Computed values

non-crystalline In–Ga–Zn oxide with [In]:[Ga]:[Zn] = 2:3:1, Ga atom (neighbours O at 1.80, 1.81, 1.89 and 1.90 Å; nearest metal Ga at 3.02 Å; 3.24 Å from the defect) at interstitial H (charge +1; as a hydroxyl; nearest metals Ga at 2.6 Å, In at 2.7 Å, In at 2.7 Å, Zn at 3.2 Å and Ga at 3.2 Å) | r2SCAN (remark: not checked against measurements; a learned potential made the glass; includes a lasting rearrangement of the glass; without the cell's charged background, about 0.2 eV higher per unit of positive charge; with the core hole its sign may differ) | initial-state contribution to the Ga 1s binding energy shift from the average over Ga atoms in the defect-free film 0.63 eV | initial-state Ga 1s core-level binding energy shift relative to the same atom in the defect-free structure 0.22 eV
Cu2O (Pn-3m), interstitial H, net spin 0 μB at charge +1 and 1 μB at charge 0, in a metastable form at charge 0 | DD-r2SCAN | ΔQ (+1/0) 13.22 amu^½ Å | max. atomic displacement, +1/0 0.99 angstrom
RuTi (Pm-3m), Au migration by the vacancy mechanism, on Ti's site, paired with a vacancy of Ti | r2SCAN | Bader atomic charge of gold in the transition-state configuration -0.79 e | magnetic moment of Au at the transition state 0 μB | V_rel (saddle point) 1.9 Å3 | nearest gold-ruthenium distance at the transition state 2.73 angstrom | nearest gold-titanium distance at the transition state 2.94 angstrom
surface obtained by adding 21.5 F atoms per nm² to bare Mo(110), recoil ejection of F from the surface, kick along the outward normal to the F atom, which has 1 F-Mo bond to the surface and is outermost, 0.84 nm² cell at 0 K, one trajectory after a recoil of 5.745 eV | r2SCAN molecular dynamics | F kinetic energy perpendicular to the surface at 7.48 fs 3.97 eV | F kinetic energy perpendicular to the surface at 17.17 fs 2.12 eV | F kinetic energy perpendicular to the surface at 30.45 fs 1.16 eV | F kinetic energy perpendicular to the surface at 44.56 fs 0.84 eV
amorphous In-Ga oxide (In:Ga = 1:1), H atom (neighbours Ga at 1.66 Å (which has 4 O), In at 2.28 Å (5 O); nearest O at 2.55 and 2.75 Å) at an O vacancy holding one H (charge +1; as H on metal; the missing O was bonded to 2 In and 1 Ga; nearest metals Ga at 1.7 Å, In at 2.2 Å, In at 2.3 Å, In at 3.6 Å and In at 3.7 Å) | LAK on r2SCAN geometries (remark: such values missed their lab check, which had only other elements; a learned potential made the glass) | ²H NMR quadrupolar coupling parameter C_Q 0.056 MHz | EFG tensor asymmetry 0.16
aqueous [Fe(C6H19N4)(OH)(H2O)2]³⁺, distorted octahedral, sextet, ligand bound by 3 amine N, protonated at amine N; ligand, in any protonation state: triethylenetetramine | ωB97M-V/SMD//B3LYP-D4 with no outer waters | energy of the highest occupied molecular orbital -9.826 eV | lowest unoccupied molecular orbital (LUMO) energy (state may be diffuse) -1.314 eV | continuum solvation energy -1649.7 kJ mol⁻¹ | μ about the COM 8.80 D
gaseous SiBr4, name: silicon tetrabromide | G0W0@ωB97X-D3(BJ)//ωB97X-D3(BJ) | negative of the energy of occupied level 1 relative to vacuum, counted from the highest, degenerate levels grouped 10.9 eV | negative of the energy of occupied level 2 relative to vacuum, counted from the highest, degenerate levels grouped 11.6 eV | negative of the energy of occupied level 3 relative to vacuum, counted from the highest, degenerate levels grouped 12.1 eV | negative of the energy of occupied level 4 relative to vacuum, counted from the highest, degenerate levels grouped 14.1 eV | negative of the energy of occupied level 5 relative to vacuum, counted from the highest, degenerate levels grouped 17.5 eV
elementary step SiHCl3(ads) → SiHCl2(ads) + Cl(ads) on CsCl-structured RuSi(110) terminated by both Ru and Si, at CO precoverage of 6.2 nm⁻², 0.97 nm² cell | harmonic transition-state theory on optB88-vdW//rev-vdW-DF2 (remark: the same calculation in rev-vdW-DF2 missed its lab check on clean surfaces' barriers; the surface itself rearranges; DFT didn't follow the whole path) | log10 of the reverse rate constant in s⁻¹ at 300 °C, per site at unit coverages -5.2
cristobalite-like GeSe2 (I-42d), point defect Mn_Ge, in the growth that favours it most, with chemical potentials relative to the elements of -1.79 eV for Mn and -0.51 eV for Ge | r2SCAN+rVV10 with HSE06 band edges (remark: not checked against measurements) | formation energy at the VBM for charge state +1 1.13 eV | formation energy at the VBM for charge state 0 1.42 eV | formation energy at the VBM for charge state -1 2.20 eV | formation energy at the VBM for charge state -2 3.76 eV | formation energy at the VBM for charge state -3 6.42 eV | E_form (EF at midgap) 1.01 eV
single I_Si substitution 2.7 Å below the Si-terminated (10-11) surface of hexagonal MoSi2 | rev-vdW-DF2 (remark: this method missed its lab check on pure metals; metastable, as a structure with a displaced host atom lies over 1 eV lower) | energy to replace one silicon atom with iodine, referred to gaseous HI less half a molecule of H2 and to solid silicon 3.67 eV | energy of segregation from the corresponding site 4.5 Å deep to this site (negative if favorable) -0.56 eV
gas-phase protolysis Ta((CH3)3CN)(N(CH3)2)3 + N2H4 → Ta((CH3)3CN)(N(CH3)2)2(NH2NH) + HN(CH3)2 | PBE0-D3(BJ)//ωB97X-D3(BJ) (remark: the same calculation in ωB97M-V missed its lab check on activation energies) | enthalpy of the singlet transition state relative to the separated reactants at 298 K 2.0 kJ mol⁻¹
[YBr(H2O)7]2+ in water, square antiprismatic, singlet | B3LYP-D4/C-PCM with no outer waters | d(O–H) of the most positively charged hydrogen 0.971 angstrom | E_ZPE 444.6 kJ mol⁻¹ | CN_Y 8
a free-standing (001) film of 6 cation layers cut from polar orthorhombic (Pca21) Hf0.5Zr0.5O2, polar axis c, Hf and Zr in alternate planes, with 4 H2O taken up on each face per 26 Å² cell, faces named by its polarization as cut | r2SCAN on r2SCAN+rVV10 geometries (remark: not checked against measurements; the film left that phase as it relaxed, and what it became depends on the search; some molecules are loosely bound and turn easily; sensitive to the arrangement of H) | E_vac at the face with positive polarisation charge referenced to E_vac at the face with negative polarisation charge -1.52 eV
wurtzite AlN (P63mc), Li on Al's site next to Ti on Al's site, charge -2, spin 1/2, about Cs symmetry, nucleus: N with 3 Al at 1.85 to 1.89 Å and 1 Ti at 2.03 Å, 2.03 Å from the atom with the most spin, mean of 2 alike | DD-PBE0 on HSE06 geometries | a_iso(¹⁴N) -2.11 MHz | ¹⁴N anisotropic hyperfine constant b (A∥ = a + 2b) 1.03 MHz | CQ(¹⁴N) -0.59 MHz | Voronoi spin population of the atom 0.022 electrons
SiCl4* → SiCl3* + Cl* on Ni/Si-terminated NiSi(111) with 1.9 (Cp) per nm² already adsorbed, 1.54 nm² cell | r2SCAN+rVV10//rev-vdW-DF2 (remark: the same calculation in rev-vdW-DF2 missed its lab check on clean surfaces' barriers; the saddle is mainly another motion than the bond's breaking) | forward activation barrier from the adsorbed reactant 0.49 eV | apparent activation energy relative to the gas-phase reactant -0.01 eV
tetragonal (P42/nmc) ZrO2 with Mg on 3.12% of the cation sites and Ta on 6.25% of the cation sites, stress-free, one quasi-random Zr29Ta2MgO64 cell | r2SCAN+rVV10 | average bond length of Mg 2.113 angstrom
cubic TaC (Fm-3m), Fe diffusing by the vacancy mechanism, on Ta's site, paired with a vacancy of Ta | r2SCAN | Bader charge of Fe in the lowest-energy configuration 1.15 e | μ(Fe) in the lowest-energy state 3.23 μB | ground-state relaxation volume -4.0 Å3 | shortest Fe-C distance in the lowest-energy state 2.20 angstrom
cubic Mo3Al (Pm-3n), point defect Ti_Al, rich limits set by the pure elements or spontaneous vacancies, ignoring other compounds | RPBE on r2SCAN geometries (remark: not checked against measurements) | dissolution energy of Ti from bulk Ti (Mo-rich) -0.10 eV | dissolution energy of Ti from bulk Ti (Al-rich) 0.83 eV
aqueous conversion of [RuO2(C6H6O7)(H2O)] (trigonal bipyramidal, triplet, ligand bound by 1 alcohol O and 1 carboxyl O, protonated at carboxyl O ×2) to [RuO(C6H6O7)(OH)2] (square pyramidal, singlet, ligand bound by 1 alcohol O and 1 carboxyl O, protonated at carboxyl O ×2), balanced by liquid water; ligand, in any protonation state: citrate | r2SCAN-D4/SMD//B3LYP-D4 with no outer waters (remark: not checked against measurements) | standard Gibbs free energy change at 25 °C -21.3 kJ mol⁻¹
non-crystalline In-Ga oxide of metal composition In:Ga = 1:2, Ga atom (with a share of the trapped electrons; neighbours O at 1.87, 1.89, 1.96 and 1.98 Å; nearest metal In at 2.71 Å; 1.7 Å from the defect) at an O vacancy (charge 0; the missing O was bonded to 1 In and 2 Ga; nearest metals Ga at 1.7 Å, In at 1.8 Å, Ga at 2.4 Å, Ga at 3.4 Å and Ga at 3.4 Å) | LAK on r2SCAN geometries (remark: such values missed their lab check; a learned potential made the glass; it may ionize in a larger cell; the sign means little, as η is near 1) | ⁷¹Ga quadrupole coupling constant (C_Q) -6.6 MHz | EFG tensor asymmetry 0.89
zircon (ZrSiO4), P_Si–V_Zr complex, charge 0, spin 1/2, about C1 symmetry, nucleus: P with 4 O at 1.50 to 1.57 Å, part of the defect, 3.28 Å from the atom with the most spin | HSE06 (remark: this charge is never the stable one) | Voronoi spin population of the atom 0.000 electrons
the reaction N2H4* + F* → NH2NH* + HF* on Ir(100) | harmonic transition-state theory on r2SCAN+rVV10//rev-vdW-DF2 (remark: the same calculation in rev-vdW-DF2 missed its lab check on barriers) | log10 of the reverse rate constant in s⁻¹ at 300 °C, per site at unit coverages 10.1
the reaction HF* → F* + H* on RuAl(110) | non-spin-polarized r2SCAN+rVV10//rev-vdW-DF2 (remark: the same calculation in rev-vdW-DF2 missed its lab check; these minima needn't be the lowest) | forward activation energy from the local minimum immediately preceding the transition state 0.181 eV | reverse activation energy relative to the adjacent product-side local minimum 1.724 eV
the aqueous oxidation of the Si-P bond of Si(OH)3-PH2 (a cluster model of phosphorus-doped silicon) by peracetic acid, 3 further explicit waters, etchant at 1 mol/L, multistep oxidation | r2SCAN-D4/SMD//B3LYP-D4 (remark: this method missed its lab check; the change with temperature is unreliable; B3LYP-D4 and ωB97M-V disagree, so the saddle may be misplaced) | log10 k (Eyring, per bond, k in s⁻¹, 80 °C, 1 M etchant) 5.5
HfO2/SiO2 bilayer on (001)-oriented Si0.75Ge0.25 epitaxially strained to the Si lattice, Si atom (bonded to 2 H at 1.48 to 1.49 Å, 1 O at 1.64 Å and 1 Ge at 2.38 Å; bonded to the added H; 0.2 Å into the amorphous SiO2 from the Si0.75Ge0.25/SiO2 interface at the channel's lower face) at interstitial H (charge 0; spin moment 1 μB; 1.4 Å into the amorphous SiO2 from the Si0.75Ge0.25/SiO2 interface at the channel's lower face) in a stack | PBEsol ΔSCF on HSE06 geometries (remark: atoms' shifts narrowly missed their lab check; one small model of the interface; the alloy is an ordered stand-in; the mean of any spin-split line; the frozen core made Si's shifts 12% too large in test molecules) | Si 2p core-level shift relative to the same atom in the defect-free structure 0.05 eV
wurtzite GaN (P63mc), Mg on Ga's site next to interstitial Li, charge 0, atom: Mg with 4 N at 1.96 to 2.11 Å and 1 Li at 2.30 Å, part of the defect | HSE06 ΔSCF on r2SCAN geometries (remark: such values missed their lab check, which had only other elements; the frozen core may make Mg's shifts 10 to 20% too large) | Mg 2p core-level shift with respect to Mg_Ga in the -1 charge state 0.67 eV
monoclinic ZrO2 (P2_1/c), point defect Cl_O, on the O site with 3 Zr neighbours at a mean 2.09 Å, net spin 1 μB at charge +2 and 0 μB at charge +1 | r2SCAN (remark: one charge is never the lowest (negative U); one charge would lose its carrier to a band; the host also self-traps holes; such energies were too low in their lab check) | E_abs for hole photoemission to the valence band from q = +2 (vertical) 0.81 eV
TiSi (Pnma), added Ti atom, having taken the site of one Si, which it pushed off | r2SCAN + dilute-defect thermodynamics (remark: not checked against measurements; it's magnetic in only some functionals) | effective defect formation energy in the stoichiometric compound at low temperature 6.00 eV
the reaction AlH2(acac)* → AlH2* + acac* on Al/Cu-terminated η2-CuAl(001) (axes b < c < a), acac: acetylacetonate | r2SCAN+rVV10//rev-vdW-DF2 (remark: the same calculation in rev-vdW-DF2 missed its lab check; no saddle was found on the path) | proposed-path barrier height above the adsorbed initial state 1.42 eV | peak energy of the proposed reaction pathway with respect to the gaseous reactant -1.48 eV
GaSb (F-43m), under a constant hydrostatic pressure of 8 GPa, in shear on (111) along [11-2], other stresses relaxed, stress and strain counted from the hydrostatic state | r2SCAN | lowest vibrational frequency of a small supercell strained 17.5% in shear (rigid translations removed, imaginary shown as negative) 1.03 THz
amorphous InGaZnO4 with 6.9 OH per nm², band of the umbrella of CH3 bonded to C (mixed with the wag of CH2 bonded to C and N; 2 modes per cell) at the reacting site before the step O-H* + O-SiH2(NEt2)* → (O)2SiH2* + HNEt2 (earlier: SiH2(NEt2)2 binds at O-H and loses NEt2 as HNEt2), 1.2 nm² cell | rev-vdW-DF2 (remark: not checked against measurements; one small patch, and a learned potential made the glass) | out-of-plane IR intensity per cell 1.9 km/mol
lone Pb adatom on TiN(111) with O filling all the sites that the next N layer would occupy | rev-vdW-DF2 (remark: the same calculation in r2SCAN+rVV10 missed its lab check on metal adatoms; an idealized termination) | adatom adsorption energy, E_ads = E(slab+atom) − E(slab) − E(atom) -2.887 eV